Calculated properties

At the r2SCAN level, an Y–La defect pair (YAl–LaAl) in α-Al2O3 (charge-state-specific ground-state geometry) (remark: not checked against measurements) shows a relaxation volume in charge state +2 with the Fermi level at the valence band maximum of 30.5 Å^3 and a relaxation volume ΔV_rel of the +2 charge state, Fermi energy at the conduction band edge of 46.4 Å^3.

According to DD-r2SCAN, a F–C defect pair (F_{i}–C_{i}) in 4H-SiC [P63mc] (charge-state-specific ground-state geometry) (remark: not checked against measurements) has a relaxation volume in charge state -2 with the Fermi level at the valence band maximum of 18.1 Å^3, a relaxation volume ΔV_rel of the -2 charge state, Fermi energy at the conduction band edge of 17.2 Å^3, a dΔE_f/dε for (001) in-plane biaxial strain (positive in tension), q = -2, ε_F = 0 at the VBM of -506 meV/%, a strain derivative of the defect formation energy for uniaxial stress along [100] (tensile strain positive), charge state -2, E_F at the VBM, minimum over defect orientations of -274 meV/% and a maximum strain derivative of the defect formation energy over orientations, uniaxial tension along [100], charge state -2, Fermi level at the VBM of -166 meV/%.

At the DD-r2SCAN level, a Ta–Cl defect pair (TaZr–ClO) in monoclinic ZrO2 (charge-state-specific ground-state geometry) (remark: not checked against measurements) shows a relaxation volume in charge state 0 of 1.7 Å^3.

At the HSE06 level, a Ta atom occupying a Ga lattice site (TaGa) in zinc-blende GaAs [F-43m] (charge-state-specific ground-state geometry) shows a relaxation volume in charge state +2 with the Fermi level at the valence band maximum of 12.1 Å^3, a relaxation volume ΔV_rel of the +2 charge state, Fermi energy at the conduction band edge of 49.6 Å^3, a dΔE_f/dε for (001) in-plane biaxial strain (positive in tension), q = +2, ε_F = 0 at the VBM of -62 meV/% and a strain derivative of the defect formation energy under uniaxial tension along [110], charge state +2, Fermi level at the VBM of -31 meV/%.

At the r2SCAN level, a N–B defect pair (NO–BSi) in quartz (SiO2) [P3221] (charge-state-specific ground-state geometry) (remark: not checked against measurements) shows a relaxation volume in charge state -1 with the Fermi level at the valence band maximum of -10.2 Å^3 and a relaxation volume ΔV_rel of the -1 charge state, Fermi energy at the conduction band edge of -25.1 Å^3.

According to HSE06, a Si–Au defect pair (Si_{i}–Au_{Si}) in diamond cubic Si [Fd-3m] (charge-state-specific ground-state geometry) has a relaxation volume in charge state -1 with the Fermi level at the valence band maximum of 14.7 Å^3, a relaxation volume ΔV_rel of the -1 charge state, Fermi energy at the conduction band edge of 17.5 Å^3, a dΔE_f/dε for (001) in-plane biaxial strain (positive in tension), q = -1, ε_F = 0 at the VBM of -113 meV/%, a strain derivative of the defect formation energy for uniaxial stress along [110] (tensile strain positive), charge state -1, E_F at the VBM, minimum over defect orientations of -92 meV/% and a maximum strain derivative of the defect formation energy over orientations, uniaxial tension along [110], charge state -1, Fermi level at the VBM of -14 meV/%.

According to DD-r2SCAN, a vacancy–Sn defect pair (VN–SnGa) in hexagonal GaN (charge-state-specific ground-state geometry) (remark: not checked against measurements) has a relaxation volume in charge state +2 with the Fermi level at the valence band maximum of 6.7 Å^3, a relaxation volume ΔV_rel of the +2 charge state, Fermi energy at the conduction band edge of 18.8 Å^3, a dΔE_f/dε for (001) in-plane biaxial strain (positive in tension), q = +2, ε_F = 0 at the VBM of -171 meV/%, a strain derivative of the defect formation energy for uniaxial stress along [100] (tensile strain positive), charge state +2, E_F at the VBM, minimum over defect orientations of -82 meV/% and a maximum strain derivative of the defect formation energy over orientations, uniaxial tension along [100], charge state +2, Fermi level at the VBM of -45 meV/%.

According to r2SCAN, a Zn–Cl defect pair (ZnGa–ClO) in beta-Ga2O3 (charge-state-specific ground-state geometry) (remark: not checked against measurements) has a relaxation volume in charge state 0 of 10.9 Å^3, a formation energy sensitivity to equibiaxial tensile strain in the (001) plane for the defect with charge 0, ∂E_form/∂ε of -151 meV/% and a strain derivative of the defect formation energy under uniaxial tension along [100], charge state 0 of -20 meV/%.

At the DD-r2SCAN level, a Cu–La defect pair (Cu_{i}–La_{Hf}) in monoclinic HfO2 (charge-state-specific ground-state geometry) (remark: not checked against measurements) shows a relaxation volume in charge state 0 of 17.5 Å^3, a formation energy sensitivity to equibiaxial tensile strain in the (001) plane for the defect with charge 0, ∂E_form/∂ε of -398 meV/% and a strain derivative of the defect formation energy under uniaxial tension along [100], charge state 0 of -116 meV/%.

According to HSE06, Pd on In's site in zinc-blende InP [F-43m] (in its lowest form at each charge) (remark: the spin is unsure) has a relaxation volume in charge state 0 of -12.0 Å^3, a formation energy sensitivity to equibiaxial tensile strain in the (001) plane for the defect with charge 0, ∂E_form/∂ε of 48 meV/% and a strain derivative of the defect formation energy under uniaxial tension along [110], charge state 0 of 24 meV/%.

At the HSE06 level, S on N's site next to S on N's site in wurtzite AlN [P63mc] (in its lowest form at each charge) (remark: the pair may not be bound; not checked against measurements) shows a relaxation volume in charge state +1 with the Fermi level at the valence band maximum of 26.6 Å^3, a relaxation volume ΔV_rel of the +1 charge state, Fermi energy at the conduction band edge of 33.6 Å^3, a dΔE_f/dε for (001) in-plane biaxial strain (positive in tension), q = +1, ε_F = 0 at the VBM of -381 meV/%, a strain derivative of the defect formation energy for uniaxial stress along [100] (tensile strain positive), charge state +1, E_F at the VBM, minimum over defect orientations of -136 meV/% and a maximum strain derivative of the defect formation energy over orientations, uniaxial tension along [100], charge state +1, Fermi level at the VBM of -133 meV/%.